Relaxed structures from a DFT study of perovskite SrTiO3 with 4 Ba for Sr in 8 formula units; one quasi-random cell, (111) film at 0% biaxial strain

They can include metastable forms, forms that only their symmetry keeps from distorting, and reference structures, such as a clean host or a free molecule. Many lattices were held, and may come from another functional. Learned potentials proposed many of the starting structures, and made any amorphous part.

A crystal, started in the perovskite structure (BaSrTi2O6), relaxed in PBEsol while clamped as a (111) film:
{"group": "Cc", "cell": {"a": 11.155, "b": 11.147, "c": 7.873, "beta": 90.06}, "sites": [["Ba", "4a", 0.2482, 0.2499, 0.0031], ["Ba", "4a", 0.4979, 0.0001, 0.0033], ["O", "4a", 0.0017, 0.2457, 0.9977], ["O", "4a", 0.0052, 0.2465, 0.4976], ["O", "4a", 0.1264, 0.1226, 0.25], ["O", "4a", 0.1276, 0.1238, 0.7456], ["O", "4a", 0.1308, 0.3744, 0.7468], ["O", "4a", 0.1309, 0.3741, 0.2516], ["O", "4a", 0.2497, 0.0015, 0.4976], ["O", "4a", 0.2572, 0.498, 0.4977], ["O", "4a", 0.3769, 0.1282, 0.2512], ["O", "4a", 0.3771, 0.1281, 0.7469], ["O", "4a", 0.3803, 0.3766, 0.7475], ["O", "4a", 0.3814, 0.3777, 0.2483], ["Sr", "4a", 0.2452, 0.2494, 0.506], ["Sr", "4a", 0.4959, 0.4999, 0.0057], ["Ti", "4a", 0.2416, 0.0002, 0.2569], ["Ti", "4a", 0.2461, 0.4997, 0.2575], ["Ti", "4a", 0.4937, 0.2526, 0.2576], ["Ti", "4a", 0.4939, 0.2525, 0.7567]]}

A crystal, started in the perovskite structure (BaSrTi2O6), relaxed in r2SCAN+rVV10 while clamped as a (111) film:
{"group": "Cc", "cell": {"a": 11.181, "b": 11.173, "c": 7.892, "beta": 90.06}, "sites": [["Ba", "4a", 0.2484, 0.2499, 0.0029], ["Ba", "4a", 0.4982, 0.0001, 0.0031], ["O", "4a", 0.0011, 0.2454, 0.9976], ["O", "4a", 0.005, 0.2461, 0.4974], ["O", "4a", 0.1262, 0.1223, 0.2502], ["O", "4a", 0.1272, 0.1233, 0.746], ["O", "4a", 0.131, 0.3744, 0.7468], ["O", "4a", 0.1311, 0.3742, 0.252], ["O", "4a", 0.2489, 0.0018, 0.4975], ["O", "4a", 0.2573, 0.4979, 0.4975], ["O", "4a", 0.3767, 0.1286, 0.2517], ["O", "4a", 0.3768, 0.1285, 0.747], ["O", "4a", 0.3805, 0.3766, 0.7475], ["O", "4a", 0.3814, 0.3776, 0.2489], ["Sr", "4a", 0.2459, 0.2496, 0.5054], ["Sr", "4a", 0.4966, 0.4998, 0.005], ["Ti", "4a", 0.2414, 0.0002, 0.2569], ["Ti", "4a", 0.2464, 0.4997, 0.2575], ["Ti", "4a", 0.4937, 0.2528, 0.2575], ["Ti", "4a", 0.4939, 0.2528, 0.7567]]}

A crystal, started in the perovskite structure (BaSrTi2O6), relaxed in LDA while clamped as a (111) film:
{"group": "Cc", "cell": {"a": 11.032, "b": 11.034, "c": 7.803, "beta": 90.0}, "sites": [["Ba", "4a", 0.2491, 0.2499, 0.0026], ["Ba", "4a", 0.4989, 0, 0.0027], ["O", "4a", 0.0003, 0.2457, 0.9989], ["O", "4a", 0.0043, 0.2463, 0.4988], ["O", "4a", 0.125, 0.1228, 0.2505], ["O", "4a", 0.1261, 0.1239, 0.7466], ["O", "4a", 0.1294, 0.3737, 0.7473], ["O", "4a", 0.1296, 0.3734, 0.252], ["O", "4a", 0.2484, 0.0018, 0.4988], ["O", "4a", 0.2563, 0.4978, 0.4988], ["O", "4a", 0.3754, 0.1276, 0.2518], ["O", "4a", 0.3757, 0.1274, 0.7473], ["O", "4a", 0.379, 0.3768, 0.748], ["O", "4a", 0.3801, 0.3779, 0.2491], ["Sr", "4a", 0.2471, 0.2496, 0.5049], ["Sr", "4a", 0.4976, 0.4999, 0.0046], ["Ti", "4a", 0.244, 0.0001, 0.2554], ["Ti", "4a", 0.2486, 0.4998, 0.2558], ["Ti", "4a", 0.4962, 0.2524, 0.2558], ["Ti", "4a", 0.4964, 0.2524, 0.7553]]}
